an optimally tuned hybrid (PBE-based) run on Pt₃GeO₈ (C2/m, #12) finished: tuned share of exact exchange at short range = 21.6 %, spread of the Wannier function that it's tuned on = 0.83 Å²
r2SCAN run on PrNiSiN (P4/nmm, #129) finished: formation energy = -1.2 eV per atom
Boltzmann equation in PET-MAD, on a structure that the potential relaxed and DFT didn't run on TaNiGa (F-43m, #216), temperature: 300 finished: share of the lattice thermal conductivity that is tunnelling between modes at 300 K by the Boltzmann equation in a learned potential = 0.37 %, share of the heat-carrying phonons' scattering that is by four-phonon collisions at 300 K by the Boltzmann equation in a learned potential = 3.0 %, free path beyond which half of the heat is carried at 300 K by the Boltzmann equation in a learned potential = 100.5 nm, lattice thermal conductivity along a at 300 K by the Boltzmann equation in a learned potential = 20.43 W/(m K), lattice thermal conductivity along b at 300 K by the Boltzmann equation in a learned potential = 20.43 W/(m K), lattice thermal conductivity along c at 300 K by the Boltzmann equation in a learned potential = 20.43 W/(m K)
HSE06 run on La₅YSc₄Al₅SiO₂₃N (P1, #1) finished: formation energy = -3.4 eV per atom
r2SCAN run on Hf2ZnN (Cmcm) finished: density = 12.13 g/cm³, energy above competing phases = 40 meV/atom, cohesive energy = 5.89 eV/atom, states at Fermi level = 0.39 per eV per atom
the study of a defect in HSE06 (with r2SCAN+rVV10's lattice and size correction) run on YMgInS₄ (P4₁22, #91), fluorine substituting for sulfur (F(S)) finished: F's donor level below the conduction-band bottom, by HSE06 = 0.69 eV, defect's acceptor level by HSE06, above the valence-band top = 2.71 eV, defect's deepest level by HSE06, from the nearer band edge = 0.69 eV
PBEsol run on CeYN₂ (R-3m, #166) finished: bulk modulus = 169 GPa
r2SCAN run on ThAgZn (P6₃/mmc, #194), neutral zinc vacancy (V(Zn)), under zinc-rich conditions finished: formation energy = 1.3 eV
r2SCAN run on Ta₃Ru₈Al₆Si (Cmmm, #65) finished: volume = 14 Å³ per atom
r2SCAN run on Ta8CuAu3 (P4/mmm) finished: density = 16.68 g/cm³, energy above competing phases = 221 meV/atom, cohesive energy = 6.38 eV/atom, states at Fermi level = 1.06 per eV per atom
the study of a defect (r2SCAN+rVV10, against HSE06's band edges) run on CuBe2GaTe4 (I-42m), interstitial H finished: defect's formation energy in mid-gap, under the growth that favours it = 1.76 eV
r2SCAN run on Pd8AsS7 (P1) finished: formation energy = -0.4 eV per atom
r2SCAN0 run on CsAg₇Bi₈F₃₂ (Cm, #8) finished: density = 6.97 g/cm³, energy above competing phases = 29 meV/atom
r2SCAN run on HfTi₂WC₄ (P6₃/mmc, #194), (10-11) surface finished: surface energy = 3.0 J/m²
optB86b-vdW run on Na₂MgSbBr (P4/nmm, #129) finished: volume = 28 Å³ per atom
r2SCAN+rVV10 run on Ga₂GeSe₂ (P3m1, #156) finished: net magnetic moment = 0.0 μB per atom
r2SCAN run on CeNbRu₂ (P4/mmm, #123) finished: shear modulus = 45 GPa, Young's modulus = 125 GPa
G₀W₀@r2SCAN (with r2SCAN's spin-orbit coupling added) run on Ga₃SbO₆F₂ (P-31c, #163) finished: calculated least direct gap by G0W0 with spin-orbit coupling = 5.68 eV, calculated excess of the least direct gap over the band gap by G0W0 with spin-orbit coupling = 0.17 eV
r2SCAN+rVV10 run on Cd6GeTe8 (P-42m) finished: formation energy = -0.4 eV per atom
DD-r2SCANH with spin-orbit coupling run on (CO₂)(TeF₆) (P-1, #2) finished: calculated band gap = 9.2 eV
HSE06, as a correction to r2SCAN+rVV10 run on Cs₇AsTe₂ (P2₁/m, #11), (001) surface finished: ionisation energy by HSE06 at the most stable face = 1.49 eV, electron affinity by HSE06 = 0.48 eV
r2SCAN+U+rVV10 run on MnSeO₄ (R-3, #148) finished: largest atomic moment = 4.20 μB, magnetisation = 0.00 T, lead of parallel spins over the best other order = -69 meV per magnetic atom [measured: MnSeO4 (β, ZnSO4 type, Pnma): ordered moment = 4.95 μB (for Mn, 5 K, neutron diffraction)]
r2SCAN run on PtCu₃Be₄ (Im-3m, #229) finished: net magnetic moment = 0.0 μB per atom
r2SCAN+rVV10 run on (As₂H₄)(H₂S)₆(As₄S₄)₄ (P-1, #2) finished: density = 2.87 g/cm³, energy above competing phases = 31 meV/atom, cohesive energy = 2.99 eV/atom